Calculated properties

HSE06+SOC gives the Hg0.4375Cd0.5625Te/CdSe0.3125Te0.6875 heterojunction, strained to CdTe (001) a conduction-band edge of the second layer above that of the first layer of 0.283 eV, a valence-band edge of the first layer above that of the second layer of 0.260 eV, a calculated energy gap of the first layer of 0.516 eV and a calculated energy gap of the second layer of 1.059 eV.
HSE06+SOC predicts that the GaAs0.375P0.625/AlAs0.6875P0.3125 heterojunction, strained to GaAs0.375P0.625 (110) has a conduction-band edge of the second layer above that of the first layer of -0.562 eV, a valence-band edge of the first layer above that of the second layer of 0.333 eV, a calculated energy gap of the first layer of 2.042 eV and a calculated energy gap of the second layer of 1.814 eV.
a dielectric-dependent hybrid+SOC gives the KTa0.75Nb0.25O3/Sr0.5Pb0.5SnO3 heterojunction, strained to Sr0.5Pb0.5SnO3 (001) (remark: this method failed a lab check: barrier for electrons) a conduction-band edge of the second layer above that of the first layer of 0.347 eV.
HSE06+SOC predicts that the In0.6875Ga0.3125Sb/In0.9375Al0.0625Sb heterojunction, strained to InSb (001) (remark: a layer has next to no gap) has a conduction-band edge of the second layer above that of the first layer of 0.183 eV, a valence-band edge of the first layer above that of the second layer of 0.105 eV, a calculated energy gap of the first layer of -0.128 eV and a calculated energy gap of the second layer of 0.160 eV.
HSE06+SOC gives Hg0.5Cd0.5S0.9375Se0.0625/Zn0.25Cd0.0625Mg0.6875Se on InP(001) a conduction-band edge of the second layer above that of the first layer of 1.482 eV, a valence-band edge of the first layer above that of the second layer of 0.373 eV, a calculated energy gap of the first layer of 1.117 eV and a calculated energy gap of the second layer of 2.972 eV.
HSE06+SOC gives Hg0.125Cd0.875S0.125Te0.875/Zn0.0625Cd0.9375Se0.125Te0.875 on CdTe(110) a conduction-band edge of the second layer above that of the first layer of 0.202 eV, a valence-band edge of the first layer above that of the second layer of 0.056 eV, a calculated energy gap of the first layer of 0.851 eV and a calculated energy gap of the second layer of 1.109 eV.
HSE06+SOC predicts that In0.375Al0.625P/AlP0.6875Sb0.3125 on GaAs0.8125P0.1875(001) has a conduction-band edge of the second layer above that of the first layer of -0.126 eV, a valence-band edge of the first layer above that of the second layer of -0.735 eV, a calculated energy gap of the first layer of 2.192 eV and a calculated energy gap of the second layer of 1.331 eV.
HSE06+SOC predicts that In0.1875Ga0.8125As/Ge on Ge(110) (remark: this method failed a lab check: barrier for electrons) has a conduction-band edge of the second layer above that of the first layer of 0.121 eV.